mTASK gives ordered Sb2SSe1.5Te0.5 (#6) (at the lattice parameters of In4S2Se3Te) an optical transition energy (median) of 2.841 eV.
GGA-PBEsol gives α-TeO2 (ε_biax = +3% in the (001) plane) an optical transition energy (median) of 5.424 eV, a strain-induced change in total energy of 6.017 meV per atom and an average in-plane stress (σ_xx + σ_yy)/2 (tensile > 0) of 2.324 GPa.
r²SCAN gives lakargiite (CaZrO3) an optical transition energy (median) of 8.755 eV.
rev-vdW-DF2 predicts that CuC2N3 (#63) has an optical transition energy (median) of 5.020 eV.